Simulation summary

AlP:Zn (F-43m, N_Zn = 3.8×10²⁰ cm⁻³, 1.56% of Al sites), neutral dopants on a regular lattice, r2SCAN cell of the dopant-free crystal, SOC off | DFT-r2SCAN (remark: not checked against measurements) | distance of E_F below the VB edge: 0.077 eV | ε_c − ε_F: 1.950 eV
AlP (F-43m) at 6.25% Mg occupancy of the Al site (1.5×10²¹ Mg atoms per cm³), neutral dopants on a regular lattice, r2SCAN cell of the dopant-free crystal, SOC off | DFT-r2SCAN (remark: not checked against measurements) | distance of E_F below the VB edge: 0.162 eV | ε_c − ε_F: 2.067 eV
P-4m2 GaAlAs₂ with 3.4×10²⁰ Zn atoms/cm³ occupying 3.12% of the Al positions, chemically ordered alloy, periodic neutral impurities, r2SCAN lattice of the undoped host, spin-orbit coupling neglected | LAK on r2SCAN geometries (remark: not checked against measurements) | distance of E_F below the VB edge: 0.116 eV | ε_c − ε_F: 1.876 eV
bulk Si (Fd-3m) containing Zn_Si defects at a site fraction of 1.56% (7.7×10²⁰ cm⁻³), neutral dopants on a regular lattice, r2SCAN cell of the dopant-free crystal, SOC off | TASK on r2SCAN geometries (remark: not checked against measurements) | energy of the VBM above the Fermi level for the undoped host at the same hole concentration, assuming rigid bands: 0.445 eV | Fermi-level DOS of the undoped crystal in the rigid-band approximation (RBA) at the same hole density p: 5.7e+21 per eV per cm³
SiGe (F-43m) at 6.25% Be occupancy of the Ge site (1.5×10²¹ Be atoms per cm³), chemically ordered alloy, periodic neutral impurities, r2SCAN lattice of the undoped host, spin-orbit coupling neglected | HSE06 on r2SCAN geometries (remark: not checked against measurements) | energy of the VBM above the Fermi level for the undoped host at the same hole concentration, assuming rigid bands: 0.672 eV | Fermi-level DOS of the undoped crystal in the rigid-band approximation (RBA) at the same hole density p: 7.6e+21 per eV per cm³
SiGe (F-43m) with V replacing 1.56% of the Ge atoms (3.7×10²⁰ cm⁻³), chemically ordered alloy, periodic neutral impurities, r2SCAN lattice of the undoped host, spin-orbit coupling neglected | LAK on r2SCAN geometries (remark: not checked against measurements) | energy of the VBM above the Fermi level for the undoped host at the same hole concentration, assuming rigid bands: 0.187 eV | Fermi-level DOS of the undoped crystal in the rigid-band approximation (RBA) at the same hole density p: 3.1e+21 per eV per cm³
P-4m2 Si₃Ge with 3.8×10²⁰ B atoms/cm³ occupying 1.04% of the Si positions, ordered alloy, neutral-dopant supercell, site adjacent to 4 Si atoms, cell held at the pristine r2SCAN lattice, -42m point symmetry at the site, spin-orbit coupling omitted | LAK on r2SCAN geometries (remark: not checked against measurements; another form is close in energy, and other methods may prefer it) | VBM position above E_F in the charged, jellium-compensated undoped cell with the same hole count: 0.182 eV
ZnTe (F-43m) with Cu on 3.12% of the Zn sites (5.6×10²⁰ cm⁻³), periodic array of neutral dopants, at the undoped r2SCAN+rVV10 lattice, no spin-orbit coupling | TASK on r2SCAN geometries (remark: not checked against measurements) | VBM position above E_F in the charged, jellium-compensated undoped cell with the same hole count: 0.164 eV